Simulation summary

crystal; symmetry; case; functional; calculated bandgap energy [eV]
NiPtFe₂; P2/m, monoclinic; biaxial ε_∥ = +0.75%, (001) plane; DFT-PBE; 0.00
Zn₆SeTe₅; P3m1, trigonal; +2% [11̄00] uniaxial strain; DFT-PBEsol; 0.60